First-principles data

Task: estimate the HSE06 result for an O substitutional on N in Mg2InSbN4 (space group No. 31) (site 2a at 0 0.68 0.63).
Answer: (0/+) defect level above the top of the valence band 2.21 eV and (0/+) defect level below the bottom of the conduction band 0.03 eV